Simulation summary

crystal, space group, system, theory, remark, result
NiCuAl, I4mm, -, PET-OMat-S (machine-learned potential), -, Voigt–Reuss–Hill shear modulus 39.76 GPa; Young's modulus (Voigt–Reuss–Hill average) 109.5 GPa; elastic stiffness constant C11 159.6 GPa; elastic stiffness constant C12 154.5 GPa; elastic stiffness constant C13 132.3 GPa; elastic stiffness constant C33 182.6 GPa
Y2HfTiO7, "Cm, monoclinic", at 10 GPa, DFT (PBE), doubtful, hole conductivity effective mass (directional harmonic mean) 3.448 m₀
HfNb3WC5, "R3m, rhombohedral", (0001) in-plane biaxial strain of +1%, DFT (PBEsol), -, unit-cell parameter a 3.185 Å; lattice parameter c 38.25 Å; D_calc 10.40 g/cm³; ⟨dNN⟩ 2.222 Å; shortest C–neighbor distance in the first coordination shell 2.171 Å; distance from C to its farthest first-shell neighbor 2.287 Å
KCuTiN2, "P-4m2, tetragonal", -, PBE0, -, calculated minimum direct band gap 3.149 eV
La3YO6, Pm, -0.5% biaxial strain in the (001) plane, r2SCAN meta-GGA, -, electron band mass 1.25 m₀
In2GaP2As, "P3m1, trigonal", -, LAK, -, formation energy per atom -0.44 eV atom⁻¹
Cd4HfSnO8, "P2/m, monoclinic", -, MACE-MPA-0 (machine-learned potential), -, atomic volume 13.3 A^3/atom
Pd2GeSi, "Pmc2_1, orthorhombic", -, DFT (PBE), -, DOS within ~0.2 eV of EF 0.283 states/eV per atom